Calculated properties

Ca<sub>2</sub>YZn<sub>3</sub> (P4/mmm, No. 123) by PBEsol => lowest zone-center optical phonon frequency (negative if imaginary) 75.84 cm-1, basal-plane resistivity due to electron-phonon scattering at room temperature 27.68 μΩ·cm, ρ<sub>ph</sub>(300 K) along c 33.49 μΩ·cm, electron-phonon coupling strength λ 0.459, mean free path of electrons at room temperature 4.789 nm
Ca<sub>2</sub>Mn<sub>4</sub>PbGe<sub>3</sub> (Amm2, No. 38), on the lattice of Ba2Mn4PbGe3 by PET-OMat-S (machine-learned potential) (remark: doubtful: it relaxed to a cell whose proportions differ from the given one's by over 8%) => lowest zone-center optical phonon frequency (negative if imaginary) 44.03 cm-1
TiNbWAl (P4mm), at 7.5 GPa by PET-MAD-S 1.6 (machine-learned potential) => lowest zone-center optical phonon frequency (negative if imaginary) 157.1 cm-1
CaPbF<sub>6</sub> (R-3, No. 148) by SevenNet-0 (machine-learned potential) (remark: doubtful: it relaxed to a cell whose proportions differ from the given one's by over 8%) => lowest zone-center optical phonon frequency (negative if imaginary) 64.85 cm-1
CaO<sub>2</sub> (Pa-3, No. 205) by PBEsol => lowest zone-center optical phonon frequency (negative if imaginary) 118.0 cm-1, ε<sub>∞</sub> (isotropic average) 3.288, long-wavelength refractive index n<sub>∞</sub> averaged over polarisation directions 1.813, optical birefringence (extraordinary minus ordinary) 0.000; vs experiment: CaO2 (tetragonal, I4/mmm): refractive index = 1.895 (at 589 nm)
HfTi2V6Mn3 (Immm) by PET-OMat-S (machine-learned potential) => lowest zone-center optical phonon frequency (negative if imaginary) 120.9 cm-1
SnVGe2 (Pmc21), on the lattice of SnSiGe2 by PBEsol => lowest zone-center optical phonon frequency (negative if imaginary) 32.21 cm-1
K4OI2 (I4/mmm) by r2SCAN => lowest zone-center optical phonon frequency (negative if imaginary) 43.37 cm-1